{"compound": "interstitial nitrogen just below the Co/Si-terminated (100) surface of CoSi", "system": "4 N* per cell, areal density 5.1 nm⁻², weakest-binding one moved to its minimum-energy site in the first 2.15 Å under the surface, other N* staying adsorbed", "method": "RPBE on rescaled rev-vdW-DF2 geometries", "remark": "the same calculation in rev-vdW-DF2 missed its lab check on pure metals; magnetic, but relaxed without spin; reference state: metastable, as a structure with two adatoms bonded lies lower", "energy difference ΔE with respect to N at the surface adsorption site [eV]": 0.46}
{"compound": "N absorbed interstitially just under the Si-terminated IrSi(011) surface", "system": "b shortest, c longest (b < a < c), N layer of 5.1 nm⁻², 4 per cell, least tightly bound atom in the most stable site at depth ≤ 2.15 Å, with the others still on the surface", "method": "RPBE on rescaled rev-vdW-DF2 geometries", "remark": "the same calculation in rev-vdW-DF2 missed its lab check on pure metals; the layer reconstructs the surface, and other reconstructions may be lower; a whole plane shifted sideways, so it may depend on the slab's size; metastable, as a structure with another adatom moved lies lower; reference state: metastable, as a structure with two adatoms bonded lies lower", "energy difference ΔE with respect to N at the surface adsorption site [eV]": 1.13}
{"compound": "N absorbed interstitially below the stepped Ir(211) surface", "system": "most favorable subsurface site in the 2.15–4.3 Å depth range for the most weakly adsorbed atom at a coverage of 5.5 N atoms per nm² (4 per supercell), the rest left on the surface", "method": "r2SCAN+rVV10 on rescaled rev-vdW-DF2 geometries", "remark": "the same calculation in rev-vdW-DF2 missed its lab check on pure metals; reference state: metastable, as a structure with two adatoms bonded lies lower", "energy difference ΔE with respect to N at the surface adsorption site [eV]": 2.60}